Simulation summary

MoInOCl4 (C2) by r2SCAN+rVV10 (remark: doubtful) -> mean electron mass 3.76 m_e
CsPtO$_{6}$I (P312, no. 149) by r2SCAN meta-GGA -> mean electron mass 1.57 m_e
Zn$_{2}$Ge$_{2}$P$_{3}$As (C2, no. 5) by DFT (PBEsol) (remark: doubtful) -> mean electron mass 0.22 m_e
Mg2Zn3O5 (I-4m2) by MS2 -> mean electron mass 0.24 m_e
Cd$_{2}$HgMgS$_{4}$ (Pmm2, no. 25) by r2SCAN meta-GGA -> mean electron mass 0.17 m_e
Zn$_{2}$MnI$_{6}$ (P$\bar{3}$1m, no. 162) by r2SCAN+rVV10 -> mean electron mass 0.62 m_e
Mg$_{5}$CdZn$_{2}$O$_{8}$ (P4/mmm, no. 123) by DFT-LDA -> mean electron mass 0.30 m_e
La$_{2}$Ti$_{2}$O$_{7}$ (C2/m, no. 12) by DFT-LDA (remark: doubtful) -> mean electron mass 2.16 m_e
MgCd3SeTe3 (Cm) by r2SCAN meta-GGA -> mean electron mass 0.12 m_e
KLiCdO2 (P3m1) by MS-PBEl -> mean electron mass 0.33 m_e
Na4BaSb2 (R-3m) by AM05 -> mean electron mass 0.09 m_e
CaBi2S4 (R-3m) by DFT-LDA -> mean electron mass 0.25 m_e
K2Ag2TiS4 (C222) by r2SCAN meta-GGA (remark: doubtful) -> mean electron mass 0.89 m_e
RbPbSbBr$_{6}$ (P312, no. 149) by DFT-LDA (remark: doubtful: it relaxed to a cell whose proportions differ from the given one's by over 8%) -> mean electron mass 0.46 m_e
Ba$_{6}$MgZnS$_{8}$ (R32, no. 155) by r2SCAN+rVV10 -> mean electron mass 0.87 m_e
Ba$_{3}$SrTe$_{2}$Br$_{4}$ (Pm, no. 6) by rVV10 (remark: doubtful) -> mean electron mass 0.57 m_e
InAl$_{4}$As$_{3}$Bi$_{2}$ (Imm2, no. 44) by r2SCAN meta-GGA -> mean electron mass 0.05 m_e
CsKAgSb (Ama2, no. 40) by GAM -> mean electron mass 0.20 m_e
CsFeF6 (R-3m) by PBEsol+U -> mean electron mass 2.57 m_e
Cu2AlGaCl8 (C2) by r2SCAN+D4+SOC (remark: doubtful: it relaxed to a cell whose proportions differ from the given one's by over 8%) -> mean electron mass 0.57 m_e
Zn$_{6}$Se$_{5}$O (P31m, no. 157) by r2SCAN meta-GGA -> mean electron mass 0.13 m_e
CsKNa$_{2}$Se$_{2}$ (P4mm, no. 99) by MGGAC -> mean electron mass 0.32 m_e
Al$_{7}$PSb$_{6}$ (I$\bar{4}$m2, no. 119) by r2SCAN meta-GGA -> mean electron mass 0.28 m_e
Ba$_{3}$GeS$_{4}$O (R3m, no. 160) by DFT (PBEsol) -> mean electron mass 0.64 m_e
MgCa$_{2}$S$_{3}$ (Immm, no. 71) by r2SCAN+SOC (remark: doubtful) -> mean electron mass 0.44 m_e
Na$_{2}$PtBr$_{6}$ (R$\bar{3}$, no. 148) by r2SCAN+D3(BJ) -> mean electron mass 1.64 m_e
ScAgSe$_{2}$ (P3m1, no. 156) by HLE17 -> mean electron mass 1.23 m_e
MgZnK2F6 (Fm-3m) by DFT-LDA -> mean electron mass 0.50 m_e
Au$_{2}$In$_{2}$TeSe$_{3}$ (P1, no. 1) by r2SCAN meta-GGA -> mean electron mass 0.49 m_e
MgHgPb2P4 (I-4) by HISS+SOC -> mean electron mass 0.06 m_e
Cs$_{2}$LiInF$_{6}$ (P$\bar{3}$m1, no. 164) by HSE06 hybrid DFT -> mean electron mass 0.56 m_e
Y$_{2}$Se$_{2}$Te (Immm, no. 71) by DFT (PBEsol) -> mean electron mass 0.35 m_e